PtMg$_2$LaSi in I4mm by r2SCAN meta-GGA -> L* value 81, redness (a*) 4, CIELAB yellow-blue coordinate b* 5, C*$_{ab}$ 6
SnNiMg$_{14}$ in Amm2 by r2SCAN meta-GGA -> DOS(E$_F$) 0.35 per eV per atom
Cu$_2$SrCs$_2$H$_6$ in R$\bar{3}$m by r2SCAN meta-GGA -> E$_f$ -0.23 eV/atom
InFe$_8$Zr$_3$ in R3m by r2SCAN meta-GGA -> modulus of rigidity 76.4 GPa, Young's modulus of elasticity 192 GPa, Poisson ratio (ν) 0.26, ρ 7.82 g/cm3, bulk modulus 132 GPa, elastic anisotropy (universal index) 0.21
MnCu$_2$SbS$_4$ in I$\bar{4}$2m by r2SCAN meta-GGA -> net magnetization 0.52 μB/atom
YScAs2 in R-3m by r2SCAN meta-GGA -> Y 4d PDOS per atom integrated over occupied states 2.0, Sc 3d PDOS per atom integrated over occupied states 1.7, As 4s PDOS per atom integrated over occupied states 1.6, occupied As 4s band centre relative to E$_F$ -10.51 eV, As 4p PDOS per atom integrated over occupied states 4.0, occupied As 4p band centre relative to E$_F$ -2.44 eV
TiMnCo2Ir2In2 in P-4m2 by r2SCAN meta-GGA -> spectral reflectance R(λ) at 450 nm 55 %, spectral reflectance R(λ) at 550 nm 54 %, spectral reflectance R(λ) at 633 nm 53 %, spectral reflectance R(λ) at 650 nm 53 %
C$_4$H$_8$CdO$_6$ in P2$_1$/c by r2SCAN + spin-orbit coupling -> energy separation of the spin-split valence bands 0.00 meV, valence-band spin-splitting coefficient α 0.00 eV Å, spin-orbit-induced spin splitting in the conduction band 0.00 meV, linear spin-splitting coefficient of the conduction band 0.00 eV Å